First-principles data

| crystal | symmetry | system | method | calculated widest gap near the Fermi level [eV] | calculated gap between filled and empty levels [eV] |
|---|---|---|---|---|---|
| Ba4IrO6 | R-3c, no. 167 | Cs dopant on a Ba site (8-fold site), substituted fraction x = 1/16 | PBEsol | 1.411 | 0.000 |